Formula & Symmetry & Functional & Remark & Density of states within about 0.4 eV of the Fermi level [states/eV per atom] \\
\hline
trigonal TaWS3Te & P3m1, no. 156 & optB88-vdW & doubtful & 0.377 \\